DFT results

Sc substituting for W in WMo3Se2Te6 [P3m1] (1 in 4) was studied in r2SCAN+rVV10 (remark: doubtful), where its net μ_spin per cell equals 0.347 Bohr magnetons and its maximum local spin moment equals 0.075 Bohr magnetons.